crystal, space group, case, method, result
AgTa2F12, P-1, -, r²SCAN+D4, density 5.35 g/cm³; energy above competing phases -12 meV/atom
InSbSe, Pbam, -, r²SCAN+rVV10, volume 30 Å³/atom
Hf5O2, C2/c, -, r²SCAN+rVV10, bulk modulus 172 GPa
La2ZrO5, Pnma, (101) facet, r²SCAN+rVV10, surface energy 1.1 J/m2
Ti12Ga8ON3, R32, non-spin-polarized, r2SCAN, formation energy -1.1 eV/atom
Hf2Ge, I4/mcm, (001) surface, r2SCAN, surface energy 2.2 J/m2
Pm3Au5, Cmcm, -, r2SCAN, density 12.61 g/cm³; energy above competing phases 40 meV/atom; states at Fermi level 0.62 per eV per atom
K2MnS2, Ibam, -, r²SCAN+rVV10, elongation of the equilibrium shape 1.57; flatness of the equilibrium shape 1.197; share of the equilibrium shape on its main form of face 31 %; mean surface energy of the equilibrium shape 0.43 J/m²; formation energy of a 5 nm particle -1.256 eV per atom; sphericity of the equilibrium shape 0.90